Simulation summary

* RbNpF6 (space group R-3): r2SCAN+U magnitude of ms(Np) with SOC 1.66 μB, total spin moment (SOC included) 1.88 μB per formula unit
* BaNpHfO6 (space group P-31c): r2SCAN+U magnitude of ms(Np) with SOC 0.97 μB, total spin moment (SOC included) 0.94 μB per formula unit